Calculated properties

Task: estimate the HSE06 result for CaCu2AlS4 (I-42m) (on the lattice of CaAg2AlS4) (remark: doubtful: the average over energy may be far from the value at the Fermi level itself, and can even change the other way).
Answer: DOS near EF (about ±0.2 eV) 0.302 states/eV per atom

Q: What does HSE12s give for Nb2Mo3N5 (P-6m2)?
A: The DOS near EF (about ±0.2 eV) is 0.326 states/eV per atom.